DFT results

NaGaH3BP2O10 (C2/c) by r2SCAN with spin–orbit coupling => r2SCAN gap with SOC 6.07 eV
Ba4OSe2S (Imma) by r2SCAN with spin–orbit coupling => r2SCAN gap with SOC 1.99 eV
NaAgPb2Br6 (R3) by r2SCAN with spin–orbit coupling => r2SCAN gap with SOC 2.38 eV
Cs2TiI2Cl4 (I4/mmm) by r2SCAN with spin–orbit coupling => r2SCAN gap with SOC 1.26 eV
CsRbCdSn (P21/m) by r2SCAN with spin–orbit coupling => r2SCAN gap with SOC 0.44 eV
Rb2Ca2Si3O9 (Pc) by r2SCAN with spin–orbit coupling => r2SCAN gap with SOC 4.77 eV
Cs2PaTeI5 (I4mm) by r2SCAN with spin–orbit coupling => r2SCAN gap with SOC 0.84 eV
RbVOF4 (P21/c) by r2SCAN with spin–orbit coupling => r2SCAN gap with SOC 3.82 eV
Na4PbGe2Te6 (C2) by r2SCAN with spin–orbit coupling => r2SCAN gap with SOC 1.04 eV
BaPaZnP3 (P21/m) by r2SCAN with spin–orbit coupling => r2SCAN gap with SOC 1.01 eV
C13H9Cu2N3O4 (Pc) by r2SCAN with spin–orbit coupling => r2SCAN gap with SOC 1.61 eV
RaLa2ZnS5 (I4/mcm) by r2SCAN with spin–orbit coupling => r2SCAN gap with SOC 1.81 eV
C6H9N5O4 (P-1) by r2SCAN with spin–orbit coupling => r2SCAN gap with SOC 3.61 eV
C12H10N2S2 (P21) by r2SCAN with spin–orbit coupling => r2SCAN gap with SOC 2.52 eV
C11H8IN3O2 (P-1) by r2SCAN with spin–orbit coupling => r2SCAN gap with SOC 2.65 eV
CsK2Mg2F7 (I4/mmm) by r2SCAN with spin–orbit coupling => r2SCAN gap with SOC 7.35 eV